Simulation summary

BAlAs2 (P-3m1) | r2SCAN meta-GGA | density of states within about 0.2 eV of the Fermi level 0.333 states/eV per atom | mean Fermi velocity 9.347 10⁵ m/s